First-principles data

| compound | symmetry | case | functional | remark | result |
|---|---|---|---|---|---|
| MoWY₂Si₂C | Cm | - | PBEsol | - | density of states within about 0.2 eV of the Fermi energy 0.263 states/eV per atom |
| Rh4AuMg3 | P4/mmm | - | BEEF-vdW | - | density of states within about 0.2 eV of the Fermi energy 1.080 states/eV per atom |
| C₁₃H₁₇Cl₂N₅O₂Pt | P1̄ | - | rVV10 | - | unit-cell parameter a 6.697 Å; lattice parameter b 11.54 Å; c-axis lattice parameter 12.07 Å; ρ_calc 2.149 g cm⁻³; mean distance to the closest neighbouring atom 1.203 Å |
| ScRbCs₂F₆ | Fm3̄m | - | HSE06 | - | computed min. direct gap 8.651 eV |
| VS | P63mc | spins up-up-down-down | SOGGA | - | density of states within about 0.4 eV of the Fermi energy 0.977 states/eV per atom; largest on-site spin moment 1.896 Bohr magnetons; relative energy (FM start = 0) -1.287 meV per V atom |
| Sn₃AgAu₄Ca₂ | P4̄m2 | on the lattice of Sr2Au4AgSn3 | HSE06 | - | computed energy gap 0.00 eV |
| cesium sodium scandium chloride double perovskite | Fm3̄m | on the lattice of Cs2NaTbCl6 | PBEsol | doubtful | average electron effective mass 3.15 mₑ |
| TlCr₅V₆ | Immm | - | PBEsol | - | formation energy from the elements 0.09 eV/atom |
| Ba2PbTe3 | P-3m1 | - | r²SCAN | - | Debye characteristic temperature from elastic data 173.1 K |
| MgCd5Se2Te4 | P3m1 | - | PBEsol | - | lowest zone-center optical phonon frequency (negative if imaginary) 18.01 cm-1 |
| cubic monocalcium silicate perovskite | Pm3̄m | at 9 GPa | N12 | - | m_h* (harmonic average over directions) 0.898 mₑ |
| Mg₂HgCd₂S₄Se | C2 | C2 order with 56% unlike pairs | PBEsol | - | computed energy gap 0.24 eV |